Q: What does HSE06 + one-dimensional multiphonon theory give for the Ag_i defect in hexagonal GaN (total magnetization (μB): 1 for q = +2, 0 for q = +1) (remark: such values missed their lab check badly, and real capture can be far faster)?
A: The direct nonradiative multiphonon hole capture cross section at T = 300 K, initial charge state +1 is 5.8e-18 cm², the direct nonradiative multiphonon hole capture cross section at T = 150 K, initial charge state +1 is 1.2e-18 cm², the direct nonradiative multiphonon hole capture cross section at T = 450 K, initial charge state +1 is 1.2e-17 cm², the nonradiative hole capture coefficient at 300 K, direct multiphonon emission, for a centre initially in charge state +1 is 5.8e-11 cm³/s and the thermal activation energy of σp near 300 K, hole capture by the defect in charge state +1 is 0.05 eV.

Q: What does r2SCAN meta-GGA give for an O atom (of a hydroxyl; neighbours Ga at 1.97 Å (which has 5 O), Zn at 2.10 Å (4 O), Zn at 2.21 Å (4 O); H at 0.971 Å; 0.97 Å from the defect) at interstitial H (charge +1; as a hydroxyl; nearest metals Ga at 2.3 Å, Zn at 2.4 Å, Zn at 2.5 Å, Zn at 2.6 Å and In at 3.1 Å) in non-crystalline In–Ga–Zn oxide with [In]:[Ga]:[Zn] = 1:1:2 (remark: not checked against measurements; a learned potential made the glass; without the cell's charged background, about 0.2 eV higher per unit of positive charge; with the core hole its sign may differ)?
A: The initial-state ΔBE(O 1s) vs. the O mean in the defect-free film is 1.44 eV and the O 1s binding energy shift in the initial-state approximation, relative to the same atom without the defect is 2.12 eV.

Q: What does rev-vdW-DF2 give for the band of the Ge-Si stretch of SiH2 bonded to Cl and Ge (mixed with the motion of the slab's own bonds; one mode per cell) at the reacting site after the step SiH2Cl2(g) → SiH2Cl* + Cl* (at two bonded surface atoms (bare Ge and bare Ge)) on otherwise H-covered Si(110) (1.3 nm² cell) (remark: the product may have lower forms)?
A: The average length of the stretching bonds is 2.408 Å.

Task: estimate the r²SCAN on r²SCAN+rVV10 geometries result for a surface Ti atom (bonded to 5 N, and to C of the adsorbate; 0.1 Å below the adsorbate-free surface's top heavy atom; one of 2 alike) beside the adsorbed product of the step RuCp2 → Ru(C5H5)* + C5H5* on clean TiN(100) slab (areal coverage of 0.86 per square nanometer) (remark: the product may have lower forms).
Answer: Bader effective charge of titanium in the ground state 1.84 e and final-state Bader charge of Ti, including the core-hole charge 1.47 e